DFT (r2SCAN) gives TaPt4Be3 [P4/mmm] a main component V_zz of the EFG tensor at Ta of 1.94 ×10²¹ V/m², a Ta quadrupolar coupling constant C_Q (absolute value) of 149 MHz and a highest zero-field quadrupole resonance frequency of the Ta nuclei of 31.9 MHz.
r²SCAN + spin-orbit coupling predicts that La3Ni8Rh [R-3m, #166] has a MAE density of 0.12 MJ/m³ and a MAE of 0.017 meV per magnetic atom.
r²SCAN with HSE06 band edges predicts that the point defect Mn_As in orthorhombic As2O5 (site 4a at 0.12 0.03 0.28) has a (+/2+) level relative to the valence band maximum of 0.61 eV, a (+/2+) level's depth below the conduction band minimum of 3.16 eV, a (0/+) level relative to the valence band maximum of 1.41 eV and a (0/+) level's depth below the conduction band minimum of 2.36 eV.
GW (G0W0 from r²SCAN) gives Y3CuSnS7 [P63, #173] a calculated lowest direct bandgap of 2.79 eV, a calculated band-gap energy (incl. SOC) of 2.78 eV and a calculated minimum direct band gap with spin-orbit coupling of 2.78 eV.